Calculated properties

Within r2SCAN on HSE06 geometries, substitutional tungsten on the silicon site in 4H-SiC (4H polytype, charge -1, spin 3/2, on the hexagonal site of Si, about C3v symmetry, nucleus: C with 4 Si at 1.88 to 1.91 Å, 4.74 Å from the atom with the most spin, mean of 3 alike) is found to have a ∫(ρ↑ − ρ↓) dV over the atom's Voronoi cell of 0.022 electrons.

Within r2SCAN+rVV10, a free-standing (100)-oriented anatase TiO2 film (I41/amd, 8 cation layers thick) (2×1 cell of area 72 Å², 4 O on each side replaced one-for-one with NH) (remark: not checked against measurements) is found to have a mean metal–ligand bond distance ⟨d⟩ in metal layer 1 numbered from the surface and averaged over the two faces of 1.911 Å, a mean metal–ligand bond distance ⟨d⟩ in metal layer 2 numbered from the surface and averaged over the two faces of 1.960 Å, a mean metal–ligand bond distance ⟨d⟩ in metal layer 3 numbered from the surface and averaged over the two faces of 1.944 Å and a mean metal–ligand bond distance ⟨d⟩ in metal layer 4 numbered from the surface and averaged over the two faces of 1.946 Å.

Within r2SCAN+rVV10, polar orthorhombic (Pca21) ZrO2 with Y on 6.25% of the cation sites, Ga on 6.25% of the cation sites and compensating vacancies on 3.12% of the O sites (stress-free, one quasi-random Zr28Y2Ga2O62 cell) is found to have an Y effective coordination number of 6.8, an average bond distance of Y to its bonded neighbors of 2.282 Å, a Zr effective coordination number of 6.5, an average bond distance of Zr to its bonded neighbors of 2.136 Å, a Ga effective coordination number of 5.0 and an average bond distance of Ga to its bonded neighbors of 1.969 Å.

Within r2SCAN, an O atom (bonded to 4 Ga; 3.16 Å from the defect) at an O vacancy holding one H (charge +1; as H on metal; the missing O was bonded to 3 Ga; nearest metals Ga at 1.7 Å, Ga at 1.9 Å, Ga at 2.1 Å, Ga at 3.3 Å and Ga at 3.4 Å) in amorphous Ga2O3 (remark: not checked against measurements; a learned potential made the glass; without the cell's charged background, about 0.2 eV higher per unit of positive charge; with the core hole its sign may differ) is found to have an initial-state O 1s core-level binding energy shift relative to the O average in the defect-free film of 0.62 eV and an initial-state oxygen 1s core-electron binding energy minus that of the same atom without the defect of 0.32 eV.

Within r2SCAN+rVV10, an m-HfO2 (-111) slab in vacuum (P21/c, 6 cation layers) (adsorbate-free, 2 In substituted for Hf and 1 O removed per 44 Å² cell, In at the film center) (remark: not checked against measurements; the k-mesh can miss a band edge) is found to have an IE (higher-E_vac face) of 6.84 eV, an IP (surface with the lower vacuum level) of 6.72 eV, an electron affinity of the surface with the higher vacuum level of 3.78 eV, an EA (lower-vacuum-level face) of 3.66 eV and a calculated energy band gap (counting any surface states) of 3.1 eV.

Within r2SCAN, an O atom (bonded to 1 Ga and 3 Zn at 1.90 to 2.22 Å) in amorphous 1:3:6 indium-gallium-zinc oxide (no defects, quench #4) (remark: such values missed their lab check; a learned potential made the glass) is found to have a nuclear quadrupole coupling constant C_Q of ¹⁷O of -2.68 MHz and an electric-field-gradient (EFG) asymmetry η of 0.67.

A vacancy on the O sublattice of GaInZnO4 [R3m] (ordered structure, O site coordinated by 1 Zn and 3 In, neutral charge state, defect concentration 1×10²⁰ cm⁻³) was studied in PBEsol (partly with r2SCAN force constants) + T-matrix and Boltzmann transport (remark: the same calculation in r2SCAN missed its lab check; the real, disordered material conducts heat much less well; a lower structure may have been missed; this charge state may not be the stable one), where its lattice thermal conductivity perpendicular to the c axis at 300 K equals 17.0 W/mK and its κL ∥ c at 300 K equals 12.5 W/mK.

the gas-phase dissociation GeEtCl2 → GeEtCl + Cl was studied in PBE0-D3(BJ)//ωB97X-D3(BJ) (remark: not checked against measurements), where its bond dissociation energy (BDE) at 0 K equals 2.80 eV.

Within ωB97M-V//PBE0-D3(BJ) in PySCF, the gas-phase reaction Hhfac → hfac + H (Hhfac: hexafluoroacetylacetone (enol), hfac: hexafluoroacetylacetonate) (remark: not checked against measurements) is found to have a heat of reaction, ΔH, at 298 K of 415.1 kJ mol⁻¹.

Within DD-PBE0 on HSE06 geometries, substitutional tin on the zirconium site in monoclinic ZrO2 [P2_1/c] (charge +1, spin 1/2, about C1 symmetry, nucleus: O with 3 Zr at 2.04 to 2.18 Å, 2.87 Å from the atom with the most spin) is found to have an isotropic ¹⁷O hyperfine constant A_iso of -5.26 MHz, a ¹⁷O dipolar hyperfine coupling T (A∥ = a_iso + 2T) of -7.42 MHz, an eQV_zz/h at the ¹⁷O nucleus of -1.16 MHz and a ∫(ρ↑ − ρ↓) dV over the atom's Voronoi cell of 0.043 electrons.

Within transition-state theory on rev-vdW-DF2//r2SCAN+rVV10, dichlorobis(cyclopentadienyl)hafnium adsorbed on bare Cu(111) (0.88 nm² cell) (remark: this method missed its lab check on desorption) is found to have an Arrhenius desorption activation energy of the intact molecule at 250 °C of 0.66 eV, a common logarithm of k_des in s⁻¹ for the molecularly adsorbed species leaving intact at 150 °C of 9.3, a common logarithm of k_des in s⁻¹ for the molecularly adsorbed species leaving intact at 250 °C of 10.9, a common logarithm of k_des in s⁻¹ for the molecularly adsorbed species leaving intact at 350 °C of 11.9 and a common logarithm of k_des in s⁻¹ for the molecularly adsorbed species leaving intact at 450 °C of 12.6.

Within ωB97M-V//ωB97X-D3(BJ), the gas-phase dissociation V(OH)3 → V(OH)2 + OH (remark: not checked against measurements) is found to have a bond dissociation energy (BDE) at 0 K of 3.91 eV.

Au2BaSb2 [P2_1/m] (after r2SCAN structural relaxation, unit cell with b < a < c) was studied in PBEsol + Boltzmann transport with a constant mean free path (remark: not checked against measurements; without dispersion, so weakly bound layers or chains may lie too far apart), where its transverse orbital magnetoresistance ratio averaged over three axes for field times mean free path of 100 T nm equals 3.4 %, its transverse orbital magnetoresistance ratio averaged over three axes for field times mean free path of 1000 T nm equals 76 %, its orbital LMR at B × MFP = 100 T nm (mean of three axes) equals 1.5 % and its orbital LMR at B × MFP = 1000 T nm (mean of three axes) equals 26 %.

electron attachment to an isolated Zr(SH)4 molecule with dissociation into neutral Zr(SH)3 and the SH⁻ anion was studied in ωB97M-V//ωB97X-D3(BJ) (remark: not checked against measurements), where its reaction threshold energy from thermochemistry at 0 K equals 1.50 eV.

The etch step CH3Cl(g) → CH3 (on 1 O) + Cl (on 1 W) (CH3Cl breaking its C-Cl bond) on uncovered monoclinic WO3 (001) (1.08 nm² supercell) was studied in r2SCAN+rVV10, where its r(Cl-C) at the TS, bond broken equals 2.44 Å and its lower bound on the imaginary frequency of the transition state equals 568 cm^-1.

CH3C(O)CC(CH3)O* dissociation to CH3CCC(CH3)O* + O* over the Ru/Si-terminated CsCl-type RuSi(110) slab was studied in rev-vdW-DF2 (remark: this method missed its lab check), where its forward barrier Ea,fwd, referenced to the adsorbed reactant equals 1.03 eV.